Simulation summary

Mg5CdAs4 [P3m1] was studied in r2SCAN+rVV10, where its net moment equals 0.0 μB per atom.
Within r2SCAN, Lu2TlPb2 [P4/mbm] is found to have a net moment of 0.0 μB per atom.
Within r2SCAN, Ca2BeSc2N4 [I4/mmm] is found to have a net moment of 0.0 μB per atom.
FrRbHfF6 [P3m1] was studied in r2SCAN, where its net moment equals 0.0 μB per atom.
ScSbSe3 [R3m] was studied in r2SCAN+D4, where its net moment equals 0.0 μB per atom.
iron(II) titanate [Pna2_1] was studied in r2SCAN+U, where its net moment equals 0.0 μB per atom.
Within r2SCAN+U, MnOF [P4_12_12] is found to have a net moment of 1.3 μB per atom.
Within r2SCAN, LaPt2Pb [P6_3/mmc] is found to have a net moment of 0.0 μB per atom.
Within HSEsol, In4SnTeBr4 [Immm] is found to have a net moment of 0.0 μB per atom.
Sr2Ca5Ir3N10 [P4mm] was studied in r2SCAN, where its net moment equals 0.0 μB per atom.
LaThN2I [Cmcm] was studied in r2SCAN, where its net moment equals 0.0 μB per atom.
Within r2SCAN+rVV10, Y2Hf4O5N4 [C2/m] is found to have a net moment of 0.0 μB per atom.
Na3AuS2 [R-3c] was studied in PBE, where its net moment equals 0.0 μB per atom.
Within r2SCAN, BaLu2O4 [Pnma] is found to have a net moment of 0.0 μB per atom.
BaTiSe2S [Cmc2_1] was studied in r2SCAN+rVV10, where its net moment equals 0.0 μB per atom.
SrLu2O(BO3)2 [Amm2] was studied in r2SCAN, where its net moment equals 0.0 μB per atom.
Ba3Sc4O9 [R-3] was studied in PBE, where its net moment equals 0.0 μB per atom.
CsScSn2S6 [P6_3/mcm] was studied in PBE, where its net moment equals 0.0 μB per atom.
RbRu2O5(OH) [Imm2] was studied in r2SCAN+rVV10, where its net moment equals 0.0 μB per atom.
ZnMn(CO3)2 [R-3] was studied in r2SCAN+U, where its net moment equals 0.0 μB per atom.
LuFeH3 [Cmcm] was studied in PBE, where its net moment equals 0.0 μB per atom.
Within PBE, jadeite-type NaAlGe2O6 [C2/c] is found to have a net moment of 0.0 μB per atom.
Within r2SCAN, Mn2O2(SeO4) [C2] is found to have a net moment of 0.0 μB per atom.
Fe2Ir [I4/mmm] was studied in r2SCAN, where its net moment equals 2.3 μB per atom.